Calculated properties

According to r2SCAN meta-GGA, BaWO4 (I41/amd) has a Voigt–Reuss–Hill shear modulus of 13.32 GPa, a modulus of elasticity (Hill average) of 37.11 GPa, an elastic constant C11 of 104.7 GPa, an elastic constant C12 of 20.71 GPa and an elastic constant C13 of 35.67 GPa.
According to MACE-MPA-0 (machine-learned potential), Ag4Al5 (P-1) has a Voigt–Reuss–Hill shear modulus of 19.58 GPa, a modulus of elasticity (Hill average) of 54.25 GPa, a Hill-averaged Poisson ratio of 0.385, a longitudinal wave speed c_L in a polycrystal of 4.086 km s⁻¹, a S-wave velocity of the polycrystalline material of 1.766 km s⁻¹ and a Debye temperature (elastic) of 232.7 K.
At the PET-OMat-S (machine-learned potential) level, CuW9 (No. 65) shows a Voigt–Reuss–Hill shear modulus of 96.16 GPa, a modulus of elasticity (Hill average) of 257.7 GPa, a Hill-averaged Poisson ratio of 0.340, a longitudinal wave speed c_L in a polycrystal of 4.690 km s⁻¹, a S-wave velocity of the polycrystalline material of 2.309 km s⁻¹ and a Debye temperature (elastic) of 307.5 K.
At the GGA-PBEsol level, Tl2NiF6 (No. 164) shows a Voigt–Reuss–Hill shear modulus of 9.75 GPa, a modulus of elasticity (Hill average) of 26.42 GPa, an elastic constant C11 of 57.67 GPa, an elastic constant C12 of 29.12 GPa and an elastic constant C13 of 17.23 GPa.
According to GGA-PBEsol, CdK2Si (No. 63) has a Voigt–Reuss–Hill shear modulus of 9.99 GPa, a modulus of elasticity (Hill average) of 25.28 GPa, a Hill-averaged Poisson ratio of 0.265, a longitudinal wave speed c_L in a polycrystal of 3.326 km s⁻¹, a S-wave velocity of the polycrystalline material of 1.881 km s⁻¹ and a Debye temperature (elastic) of 195.9 K.
At the MACE-MPA-0 (machine-learned potential) level, Pt9Ca2Sr (No. 166) shows a Voigt–Reuss–Hill shear modulus of 54.49 GPa, a modulus of elasticity (Hill average) of 144.5 GPa, an elastic constant C11 of 208.0 GPa, an elastic constant C12 of 99.52 GPa, an elastic constant C13 of 96.16 GPa and an elastic constant C33 of 249.6 GPa.
According to GGA-PBEsol, Mo6TaZr (No. 38) has a Voigt–Reuss–Hill shear modulus of 95.88 GPa, a modulus of elasticity (Hill average) of 253.9 GPa, a Hill-averaged Poisson ratio of 0.324, a longitudinal wave speed c_L in a polycrystal of 5.806 km s⁻¹, a S-wave velocity of the polycrystalline material of 2.963 km s⁻¹ and a Debye temperature (elastic) of 391.3 K.
According to SevenNet-l3i5+D3(BJ) (machine-learned potential), C16H22Br6F2N2Pb (No. 2) has a Voigt–Reuss–Hill shear modulus of 4.46 GPa, a modulus of elasticity (Hill average) of 12.00 GPa and a Hill-averaged Poisson ratio of 0.345.
At the GGA-PBEsol level, SnCr2CdO6 (No. 146) shows a Voigt–Reuss–Hill shear modulus of 79.72 GPa, a modulus of elasticity (Hill average) of 209.1 GPa, an elastic constant C11 of 327.4 GPa, an elastic constant C12 of 163.9 GPa, an elastic constant C13 of 128.4 GPa and an elastic constant C33 of 217.8 GPa.
According to GGA-PBEsol, Fr3HCl2 (No. 164) has a Voigt–Reuss–Hill shear modulus of 6.07 GPa, a modulus of elasticity (Hill average) of 15.52 GPa, an elastic constant C11 of 18.28 GPa, an elastic constant C12 of 6.62 GPa and an elastic constant C13 of 9.41 GPa.
According to PET-OMat-S (machine-learned potential), NiGe2 (Fm-3m) has a Voigt–Reuss–Hill shear modulus of 24.22 GPa, a modulus of elasticity (Hill average) of 67.61 GPa, an elastic constant C11 of 156.4 GPa, an elastic constant C12 of 83.61 GPa, an elastic constant C44 of 18.34 GPa and a Hill-averaged Poisson ratio of 0.396.
According to PET-OMat-S (machine-learned potential), Ag3C (No. 182) has a Voigt–Reuss–Hill shear modulus of 21.41 GPa, a modulus of elasticity (Hill average) of 59.45 GPa, an elastic constant C11 of 122.9 GPa, an elastic constant C12 of 81.92 GPa, an elastic constant C13 of 74.61 GPa and an elastic constant C33 of 99.87 GPa.
At the PET-OMAD-S (machine-learned potential) level, InAl7N2As6 (Pmm2) shows a Voigt–Reuss–Hill shear modulus of 33.54 GPa, a modulus of elasticity (Hill average) of 87.71 GPa, a Hill-averaged Poisson ratio of 0.307, an empirical-model Hv of 5.065 GPa, a longitudinal wave speed c_L in a polycrystal of 5.409 km s⁻¹ and a S-wave velocity of the polycrystalline material of 2.853 km s⁻¹.
At the PET-OMat-S (machine-learned potential) level, AgZnTe2 (I-42d) shows a Voigt–Reuss–Hill shear modulus of 3.94 GPa, a modulus of elasticity (Hill average) of 11.44 GPa, an elastic constant C11 of 45.89 GPa, an elastic constant C12 of 43.26 GPa, an elastic constant C13 of 36.16 GPa and an elastic constant C33 of 43.98 GPa.
According to PET-OMat-S (machine-learned potential), Mg6S5Se (No. 21) has a Voigt–Reuss–Hill shear modulus of 18.67 GPa, a modulus of elasticity (Hill average) of 50.09 GPa, a Hill-averaged Poisson ratio of 0.342, a longitudinal wave speed c_L in a polycrystal of 5.875 km s⁻¹, a S-wave velocity of the polycrystalline material of 2.881 km s⁻¹ and a Debye temperature (elastic) of 335.4 K.
At the SevenNet-0 (machine-learned potential) level, Ni3Ti3GeSi2 (No. 44) shows a Voigt–Reuss–Hill shear modulus of 40.30 GPa, a modulus of elasticity (Hill average) of 110.9 GPa, a Hill-averaged Poisson ratio of 0.376, a longitudinal wave speed c_L in a polycrystal of 6.014 km s⁻¹, a S-wave velocity of the polycrystalline material of 2.679 km s⁻¹ and a Debye temperature (elastic) of 367.1 K.
At the MACE-MPA-0 (machine-learned potential) level, HfTi2Pt (Ama2) shows a Voigt–Reuss–Hill shear modulus of 51.55 GPa, a modulus of elasticity (Hill average) of 139.9 GPa, a Hill-averaged Poisson ratio of 0.357, a longitudinal wave speed c_L in a polycrystal of 4.525 km s⁻¹, a S-wave velocity of the polycrystalline material of 2.134 km s⁻¹ and a Debye temperature (elastic) of 276.9 K.
According to PET-OMAD-S (machine-learned potential), BiTaSc (No. 139) has a Voigt–Reuss–Hill shear modulus of 42.19 GPa, a modulus of elasticity (Hill average) of 110.9 GPa, an elastic constant C11 of 139.3 GPa, an elastic constant C12 of 102.5 GPa, an elastic constant C13 of 55.29 GPa and an elastic constant C33 of 192.2 GPa.
According to MACE-MPA-0 (machine-learned potential), RhCoZrMg (No. 111) has a Voigt–Reuss–Hill shear modulus of 53.18 GPa, a modulus of elasticity (Hill average) of 139.7 GPa, an elastic constant C11 of 184.2 GPa, an elastic constant C12 of 106.8 GPa, an elastic constant C13 of 90.74 GPa and an elastic constant C33 of 180.9 GPa.
At the PET-OMat-S (machine-learned potential) level, Pd2Nb (No. 71) shows a Voigt–Reuss–Hill shear modulus of 72.08 GPa, a modulus of elasticity (Hill average) of 191.1 GPa, a Hill-averaged Poisson ratio of 0.325, a longitudinal wave speed c_L in a polycrystal of 5.128 km s⁻¹, a S-wave velocity of the polycrystalline material of 2.610 km s⁻¹ and a Debye temperature (elastic) of 345.6 K.
At the MACE-MPA-0 (machine-learned potential) level, V4HfCN4 (No. 160) shows a Voigt–Reuss–Hill shear modulus of 108.8 GPa, a modulus of elasticity (Hill average) of 285.2 GPa, an elastic constant C11 of 371.4 GPa, an elastic constant C12 of 160.3 GPa, an elastic constant C13 of 192.2 GPa and an elastic constant C33 of 446.6 GPa.
According to MACE-MPA-0 (machine-learned potential), WTiNa2N4 (No. 82) has a Voigt–Reuss–Hill shear modulus of 29.55 GPa, a modulus of elasticity (Hill average) of 74.69 GPa, an elastic constant C11 of 96.83 GPa, an elastic constant C12 of 26.22 GPa, an elastic constant C13 of 41.14 GPa and an elastic constant C33 of 66.31 GPa.
According to PET-OMat-S (machine-learned potential), Lu4InGaN2 (P-6m2) has a Voigt–Reuss–Hill shear modulus of 61.41 GPa, a modulus of elasticity (Hill average) of 151.0 GPa, an elastic constant C11 of 177.0 GPa, an elastic constant C12 of 55.43 GPa, an elastic constant C13 of 48.95 GPa and an elastic constant C33 of 175.0 GPa.
According to PET-MAD-S 1.6 (machine-learned potential), BaPb2Te3 (P-3m1) has a Voigt–Reuss–Hill shear modulus of 20.26 GPa, a modulus of elasticity (Hill average) of 51.28 GPa, an elastic constant C11 of 62.03 GPa, an elastic constant C12 of 18.39 GPa, an elastic constant C13 of 28.69 GPa and an elastic constant C33 of 52.36 GPa.
At the SevenNet-l3i5 (machine-learned potential) level, MnGeO3 (R32) (remark: not the ground state) shows a Voigt–Reuss–Hill shear modulus of 59.91 GPa, a modulus of elasticity (Hill average) of 161.2 GPa, an elastic constant C11 of 263.2 GPa, an elastic constant C12 of 167.9 GPa, an elastic constant C13 of 107.7 GPa and an elastic constant C33 of 272.0 GPa.
At the MACE-MPA-0 (machine-learned potential) level, Au3Ag2MgCa (No. 5) shows a Voigt–Reuss–Hill shear modulus of 24.20 GPa, a modulus of elasticity (Hill average) of 65.45 GPa, a Hill-averaged Poisson ratio of 0.352, a longitudinal wave speed c_L in a polycrystal of 3.218 km s⁻¹, a S-wave velocity of the polycrystalline material of 1.537 km s⁻¹ and a Debye temperature (elastic) of 189.1 K.
At the SevenNet-0 (machine-learned potential) level, GdSiO (C2/m) shows a Voigt–Reuss–Hill shear modulus of 28.93 GPa, a modulus of elasticity (Hill average) of 76.92 GPa, a Hill-averaged Poisson ratio of 0.330, a longitudinal wave speed c_L in a polycrystal of 4.244 km s⁻¹, a S-wave velocity of the polycrystalline material of 2.140 km s⁻¹ and a Debye temperature (elastic) of 274.4 K.
At the GGA-PBEsol level, MnLiCs2H6 (No. 164) shows a Voigt–Reuss–Hill shear modulus of 10.53 GPa, a modulus of elasticity (Hill average) of 26.41 GPa, an elastic constant C11 of 35.16 GPa, an elastic constant C12 of 13.86 GPa, an elastic constant C13 of 1.08 GPa and an elastic constant C33 of 59.72 GPa.
According to PET-MAD-S 1.6+D3(BJ) (machine-learned potential), AsAt3 (No. 148) has a Voigt–Reuss–Hill shear modulus of 6.85 GPa, a modulus of elasticity (Hill average) of 16.84 GPa, an elastic constant C11 of 23.12 GPa, an elastic constant C12 of 6.13 GPa, an elastic constant C13 of 4.87 GPa and an elastic constant C33 of 16.66 GPa.
According to MACE-MPA-0 (machine-learned potential), TiNiZn4Cd2 (P4/mmm) (remark: doubtful: it relaxed to a cell whose proportions differ from the given one's by over 8%) has a Voigt–Reuss–Hill shear modulus of 35.79 GPa, a modulus of elasticity (Hill average) of 94.87 GPa, an elastic constant C11 of 138.9 GPa, an elastic constant C12 of 47.16 GPa, an elastic constant C13 of 82.62 GPa and an elastic constant C33 of 114.1 GPa.
According to PET-OMat-S (machine-learned potential), MgAg2ZrSe4 (I-4) (on the lattice of MgAg2TiSe4) has a Voigt–Reuss–Hill shear modulus of 7.48 GPa, a modulus of elasticity (Hill average) of 21.50 GPa, an elastic constant C11 of 65.23 GPa, an elastic constant C12 of 53.94 GPa, an elastic constant C13 of 53.17 GPa and an elastic constant C33 of 62.07 GPa.
According to PET-OMAD-S (machine-learned potential), MgHg3S4 (R3m) has a Voigt–Reuss–Hill shear modulus of 14.50 GPa, a modulus of elasticity (Hill average) of 40.14 GPa, an elastic constant C11 of 83.16 GPa, an elastic constant C12 of 48.66 GPa, an elastic constant C13 of 42.40 GPa and an elastic constant C33 of 86.47 GPa.